La$_2$Os$_2$I (space group P$\bar{6}$m2) by r²SCAN+rVV10 -> density 9.09 g/cm³, energy above competing phases 14 meV/atom, cohesive energy 6.08 eV/atom, states at Fermi level 1.21 per eV per atom
Na$_3$PO$_4$ (tribasic sodium phosphate) (space group Pmn2$_1$) by r²SCAN -> density 2.51 g/cm³, energy above competing phases 13 meV/atom, cohesive energy 4.60 eV/atom [lab value: Na3PO4 (P-421c): cohesive energy = 3550.7 kJ/mol (enthalpy of atomisation at 298 K)]
zinc-blende ZnSe (space group F-43m) by r²SCAN+rVV10 -> density 5.34 g/cm³, energy above competing phases -494 meV/atom, cohesive energy 3.02 eV/atom [lab value: density = 5.26 g/cm³ (cubic), cohesive energy = 125 kcal/mol]
Lu2Si2O7 (space group C2/m) by r²SCAN -> density 6.24 g/cm³, energy above competing phases -20 meV/atom, cohesive energy 6.93 eV/atom [lab value: density = 6.23 g/cm³ (thortveitite type, monoclinic)]
GaGeS3 (space group R-3) by r²SCAN+rVV10 -> density 3.92 g/cm³, cohesive energy 3.76 eV/atom
Ca$_2$PdC$_3$ (space group P$\bar{3}$m1) by r²SCAN -> density 3.27 g/cm³, energy above competing phases 102 meV/atom, cohesive energy 5.44 eV/atom, states at Fermi level 0.28 per eV per atom
LiOH (lithium hydroxide) (space group P4/nmm) by r²SCAN+rVV10 -> density 1.55 g/cm³, energy above competing phases 9 meV/atom, cohesive energy 3.92 eV/atom [lab value: density = 1.45 g/cm³ (298 K), cohesive energy = 1111.1 kJ/mol (298 K)]
TlSbS2 (space group R-3m) by optB86b-vdW -> density 6.31 g/cm³ [lab value: TlSbS2 (weissbergite, P-1): density = 6.1 g/cm³ (X-ray)]
LaOBr (space group P4/nmm) by optB86b-vdW -> density 6.16 g/cm³ [lab value: density = 6.11 g/cm³ (PbFCl type, X-ray density from lattice constants, X-ray diffraction)]
LuSI (space group Pmmn) by r²SCAN+D4 -> density 5.62 g/cm³, energy above competing phases -21 meV/atom [lab value: LuSI (hexagonal): density = 5.7 g/cm³ (X-ray density)]
CaPd$_7$H$_2$ (space group Fm$\bar{3}$m) by r²SCAN -> density 9.95 g/cm³, energy above competing phases 6 meV/atom, cohesive energy 3.84 eV/atom, states at Fermi level 0.51 per eV per atom
KInP2S6 (space group R3) by r²SCAN+rVV10 -> density 2.49 g/cm³, cohesive energy 3.59 eV/atom
K$_2$CuInP$_2$ (space group Ibam) by r²SCAN -> density 3.72 g/cm³, energy above competing phases 86 meV/atom, cohesive energy 2.85 eV/atom
Li$_2$CuSiP (space group Imm2) by r²SCAN -> density 3.08 g/cm³, energy above competing phases 190 meV/atom, cohesive energy 3.34 eV/atom, states at Fermi level 0.20 per eV per atom
Li$_2$CaF$_4$ (space group I4/mmm) by r²SCAN -> density 2.93 g/cm³, energy above competing phases 57 meV/atom, cohesive energy 4.82 eV/atom
TiO(OH)$_2$ (titanyl hydroxide) (space group Amm2) by r²SCAN+D4 -> density 3.16 g/cm³
NaRh$_2$H$_2$ (space group I4/mmm) by r²SCAN -> density 7.25 g/cm³, cohesive energy 3.31 eV/atom, states at Fermi level 0.394 per eV per atom
MoPd4Pt4 (space group I4/mmm) by r²SCAN -> density 16.02 g/cm³, energy above competing phases 9 meV/atom, cohesive energy 5.13 eV/atom, states at Fermi level 0.76 per eV per atom
LiTi3N4 (space group Pm-3m) by r²SCAN -> density 4.72 g/cm³, cohesive energy 6.02 eV/atom, states at Fermi level 0.145 per eV per atom
CuS (cupric sulfide) (space group P4$_2$/mmc) by r²SCAN+rVV10 -> density 4.51 g/cm³, energy above competing phases 95 meV/atom, cohesive energy 3.80 eV/atom, states at Fermi level 0.39 per eV per atom [lab value: CuS (P63/mmc): cohesive energy = 670.2 kJ/mol (298 K); CuS (covellite, P63/mmc): density = 4.6 g/cm³]
Nd$_3$TaO$_7$ (space group Cmcm) by r²SCAN -> density 7.63 g/cm³, energy above competing phases 7 meV/atom
ZrGeAs (space group P4/nmm) by r²SCAN -> density 6.98 g/cm³, energy above competing phases 73 meV/atom, cohesive energy 4.96 eV/atom, states at Fermi level 0.30 per eV per atom
CaPd (space group Cmcm) by r²SCAN -> density 5.25 g/cm³, energy above competing phases -10 meV/atom, cohesive energy 3.76 eV/atom, states at Fermi level 0.30 per eV per atom
Rb2KAu3As2 (space group R-3m) by r²SCAN+rVV10 -> density 6.86 g/cm³, energy above competing phases 27 meV/atom, cohesive energy 3.04 eV/atom